A substitutional Li impurity at the Hg site in HgMg2Se3 [Cc, #9] was studied in r2SCAN+rVV10 with HSE06 band edges (remark: further charges may be stable), where its (0/1-) defect level above the top of the valence band equals 0.52 eV and its (0/1-) defect level below the bottom of the conduction band equals 1.68 eV.
Within HSE06, the complex formed by a La-site vacancy and a substitutional Hf impurity at the La site in hexagonal La2O3 [P-3m1, #164] (remark: a level of Hf_La(0) may be missing) is found to have a pair binding energy (energy released on pairing) for (Hf_{La}–V_{La})³⁻ from Hf_{La}⁰ + V_{La}³⁻ of 0.48 eV.
S on F's site in LiHo3Ge2O8F2 [C2/c] (in the growth that favours it most) was studied in r2SCAN with HSE06 band edges (remark: further charges may be stable), where its energy of defect formation with the Fermi level at the gap centre equals 2.12 eV.
Within r²SCAN, a random alloy of CuIn0.233Rh0.767O2 [R-3m] is found to have a mean In–O NN distance of 2.16 Å and a mean Rh–O NN distance of 2.06 Å.
N diffusing interstitially in bulk 2H-WS2 [P63/mmc, #194] (singly negative) was studied in r²SCAN, where its migration barrier in the (0 0 1) plane equals 2.62 eV and its upper limit of the migration energy for three-dimensional diffusion equals 3.37 eV.
NiAgF5 (100) [C2/c, #15] (outermost layer F, subsurface F and AgNiF) was studied in r2SCAN+U, where its on-site magnetic moment μ of the outermost Ni atoms equals 1.69 μ_B.
Within r2SCAN+rVV10, BiAsSe3 (0001) [R3m, #160] (outermost layer Se, subsurface As and, on the other side, outermost layer Se, subsurface Bi) is found to have an average surface formation energy of 0.17 J m-2, a cleavage energy Ecl of 20.6 meV/Å² and a half the trace of the mean surface stress tensor (tensile positive) of 0.2 N/m.
A substitutional C impurity at the N site in MgGeN2 [I-42d, #122] was studied in r2SCAN with HSE06 band edges, where its emission linewidth at 300 K for hole capture by the -1 charge state equals 0.49 eV.
The (010) surface of TlBi2Cl7 [P-1] (ending in Cl over Cl and Cl, from the bulk band edges) was studied in HSE06, where its E_vac − E_CBM equals 3.8 eV.
Nb on Ti's site in Sr2Ti3O8 [C2/m] (site 4h at 0 0.27 0.5) was studied in r2SCAN with HSE06 band edges (remark: further charges may be stable), where its number of unpaired electrons (q = +1) equals 0.00 and its number of unpaired electrons (q = 0) equals 1.
NiTlO3 (121) [Pnma, #62] (outermost layer O, subsurface 3 O) was studied in r²SCAN, where its E_vac − EF equals 6.0 eV.
Cu3Au-type Pt3Sc (110) (outermost layer 2 Pt, subsurface ScPt) was studied in r²SCAN, where its E_vac − EF equals 4.8 eV.
Within DD-RSH-CAM, Te vacancy in Cd2TeSe [I-42d] (remark: further charges may be stable) is found to have a (2+/0) defect level above the top of the valence band of 1.32 eV and a (2+/0) defect level below the bottom of the conduction band of 0.57 eV.
Zr4CN3 [Pm-3m, #221] was studied in r²SCAN, where its E_f equals -1.7 eV/atom.
hexagonal perovskite Nb4Ba5O15 (0001) (outermost layer Ba, subsurface 3 O) was studied in r²SCAN, where its γ_surf equals 0.7 J m-2.
A (101) slab of vlodavetsite (Ca2Al(SO4)2ClF2·4H2O) (outermost layer half a layer of Cl, subsurface H) was studied in r²SCAN, where its E − E_VBM of occupied surface states equals 0.59 eV, its E_CBM − ESS (lowest unoccupied surface state) equals 0.11 eV and its half the trace of the surface stress tensor (tensile positive) equals 0.6 N/m.